Simulation summary

AsBaO6Rh (P312) by HISS → theoretical band gap 2.4 eV
ordered YSc0.5In0.5N2 (P4/mmm), +3% (001) biaxial strain by PBEsol → E(ε) − E(0) 24.56 meV per atom, ⟨σ_∥⟩ (tension positive) 9.241 GPa
GeLiRhZr (F-43m) by MS1 → formation energy per atom -0.8 eV per atom
Si2Ta3W (Fmm2) by HSE06 → volume 16 Å³ per atom
ordered W0.5Mo0.5C (Amm2) by WC → density of states N(E) averaged over approximately E_F ± 0.2 eV 0.191 states/eV per atom
Ca2AlTaO6 (Fm-3m) by r2SCAN (remark: doubtful) → directionally averaged hole effective mass (harmonic mean) 1.138 m₀
Mo3S2Se6V (P3m1) by r2SCAN+D3(BJ) → lowest optical phonon frequency at Γ (imaginary shown as negative) 18.12 cm⁻¹
LiMg (P-6m2) by vdW-DF → volume 21 Å³ per atom
CaBeF4 (calcium tetrafluoroberyllate) (I41/a) by SevenNet-0 (machine-learned potential) → formation energy per atom -3.6 eV per atom
ordered CdS0.5Se0.25Te0.25 (Amm2) by r2SCAN → volume 29 Å³ per atom
Pt (platinum) by PBEsol → room-temperature resistivity 8 μΩ·cm; vs experiment: resistivity 10.6 μΩ cm (face-centered cubic)
Cu2V3 (I4/mmm) by PBEsol → density of states N(E) averaged over approximately E_F ± 0.2 eV 0.733 states/eV per atom, VRH shear modulus G 72.40 GPa, Young's modulus E in the Hill approximation 192.8 GPa, elastic constant C11 267.3 GPa, elastic constant C12 169.8 GPa, elastic constant C13 135.8 GPa